First-principles data

| formula | symmetry | theory | average volume per atom [Å³/atom] |
|---|---|---|---|
| tetragonal Fe3H | I-4m2 | DFT-r2SCAN | 9.4 |
| hexagonal RbScCl3 | P63/mmc | HSEsol | 26.9 |
| orthorhombic Ba2OsO3N | Cmcm | DFT-r2SCAN | 15.2 |
| triclinic Ca2SnSiTe6 | P-1 | DFT-r2SCAN | 34.2 |
| rhombohedral CaAl2P2Te | R3m | DFT-r2SCAN | 23.9 |
| InIrO | P-1 | DFT-r2SCAN | 14.5 |
| Ru3Se5F2 | P21 | r²SCAN+rVV10 | 16.6 |
| trigonal Cu3NiO6 | P-3m1 | r²SCAN+U | 11.0 |
| orthorhombic molybdenum tetrasulfide | Cmmm | rev-vdW-DF2 | 17.2 |
| orthorhombic PbSnSe3 | Pnma | r²SCAN+rVV10 | 26.9 |
| trigonal InTaF3 | P-3 | DFT-r2SCAN | 19.1 |
| Ca2NiPdNH | Pmmm | DFT-r2SCAN | 15.0 |
| cubic Fe7Ga4Al4 | P-43m | DFT-PBEsol | 12.1 |
| AuSiNS | Pccn | r²SCAN+rVV10 | 16.8 |
| tetragonal Cu2SiO5 | P4/nmm | DFT-r2SCAN | 11.0 |
| Fe2Ti8O19 | P-1 | r²SCAN+U | 10.4 |
| monoclinic WRh3As5 | P21 | r²SCAN+rVV10 | 16.3 |
| tetragonal Mn9Ga5Al2 | P4/mmm | DFT-r2SCAN | 14.0 |
| orthorhombic VMn2C | Pnma | DFT-r2SCAN | 10.1 |
| CaCdSe2 | P3m1 | DFT-r2SCAN | 28.0 |
| monoclinic Ca3RuInP4 | P2/m | DFT-r2SCAN | 22.7 |
| Mg3B2N4 | P21/c | DFT-r2SCAN | 10.2 |
| orthorhombic ZrTaN3 | Pnma | DFT-r2SCAN | 10.6 |
| triclinic BiMoO4 | P-1 | r²SCAN+rVV10 | 12.9 |